Computed values

orthorhombic MgO4Ti2 (space group Cmcm) | MACE-MPA-0 (machine-learned potential) | formation energy from the elements -3.0 eV atom⁻¹
triclinic FeO7P2Zn (space group P1) | DFT (r2SCAN) | formation energy from the elements -2.1 eV atom⁻¹
Ga2Al4AsSb5 (space group P3m1) | DFT-PBEsol | formation energy from the elements -0.2 eV atom⁻¹
tetragonal Al3BaCu (space group I4mm) | DFT-PBEsol | formation energy from the elements -0.2 eV atom⁻¹
tetragonal LiNiSi2Y (space group I-4m2) | hybrid DFT (HSE06) | formation energy from the elements -0.7 eV atom⁻¹
monoclinic AsBa4BrClRh (space group P2/m) | PET-MAD-S 1.6 (machine-learned potential) | formation energy from the elements -1.6 eV atom⁻¹
tetragonal Ag2Ni5 (space group I4/mmm) | hybrid DFT (HSE06) (remark: doubtful: the cell isn't fully relaxed) | formation energy from the elements 0.1 eV atom⁻¹
rhombohedral BaI6K2Sr (space group R3) | DFT-PBEsol | formation energy from the elements -1.8 eV atom⁻¹
ZrSe2Br2 (space group C2/m) | rVV10 | formation energy from the elements -1.3 eV atom⁻¹
hexagonal AlAuHf (space group P-6m2) | DFT (r2SCAN) | formation energy from the elements -0.6 eV atom⁻¹
trigonal Cd6S3SeTe2 (space group P3m1) | PET-OMAD-S (machine-learned potential) | formation energy from the elements -0.5 eV atom⁻¹
orthorhombic BaO3Pb | MACE-MPA-0 (machine-learned potential) | formation energy from the elements -1.8 eV atom⁻¹
orthorhombic Hf4N3O (space group Cmmm) | MACE-MPA-0 (machine-learned potential) | formation energy from the elements -2.0 eV atom⁻¹
cubic AgBaH6Ir (space group F-43m) | DFT (r2SCAN) | formation energy from the elements -0.4 eV atom⁻¹
CaZn2GaAl (space group I-4m2) | r2SCAN+SOC | formation energy from the elements -0.4 eV atom⁻¹
tetragonal EuLaPo2 (space group P4/mmm) | DFT-PBEsol | formation energy from the elements -1.3 eV atom⁻¹
monoclinic La3S2SeTe3Tl3 (space group Cm) | DFT (r2SCAN) | formation energy from the elements -1.5 eV atom⁻¹
trigonal B2C8HgN8 (space group P-3m1) | rVV10 | formation energy from the elements 0.3 eV atom⁻¹
monoclinic Al2As3In2Sb (space group Cm) | hybrid DFT (HSE06) | formation energy from the elements -0.4 eV atom⁻¹
Mo4AsP7 (space group P3m1) | PET-OMAD-S (machine-learned potential) | formation energy from the elements -0.4 eV atom⁻¹
orthorhombic CMoNTa (space group Pmm2) | PET-OMat-S (machine-learned potential) | formation energy from the elements -0.7 eV atom⁻¹
orthorhombic Pt5Ti (space group Cmmm) | DFT (LDA) (remark: doubtful: it includes the strain energy of another functional's geometry) | formation energy from the elements -0.6 eV atom⁻¹
orthorhombic Al3AuCaGe2La2 (space group Amm2) | DFT-PBEsol | formation energy from the elements -0.7 eV atom⁻¹
orthorhombic Al2As2InP (space group Immm) | DFT-PBEsol | formation energy from the elements -0.2 eV atom⁻¹
orthorhombic As4Ga2PSb3 (space group Imm2) | r2SCAN+SOC | formation energy from the elements 0.1 eV atom⁻¹
rhombohedral NbTa2W4 (space group R-3m) | DFT (LDA) (remark: doubtful: it includes the strain energy of another functional's geometry) | formation energy from the elements -0.1 eV atom⁻¹
trigonal AsGaIn2N2 (space group P3m1) | SCAN (remark: doubtful: it includes the strain energy of another functional's geometry) | formation energy from the elements -0.1 eV atom⁻¹
tetragonal HfInZr (space group P4/nmm) | r2SCAN+SOC (remark: doubtful: it includes the strain energy of another functional's geometry) | formation energy from the elements -0.2 eV atom⁻¹
Ni6InSn5 (space group R32) | BEEF-vdW | formation energy from the elements -0.2 eV atom⁻¹
hexagonal CZnZr2 (space group P6_3/mmc) | mBEEF (remark: doubtful: it includes the strain energy of another functional's geometry) | formation energy from the elements -0.6 eV atom⁻¹
hexagonal AlIn2P3 (space group P6_322) | hybrid DFT (HSE06) | formation energy from the elements 0.0 eV atom⁻¹
orthorhombic AsMg2Na4Sb3Zn2 (space group Fmm2) | r2SCAN+D3(BJ) (remark: doubtful: it includes the strain energy of another functional's geometry) | formation energy from the elements -0.4 eV atom⁻¹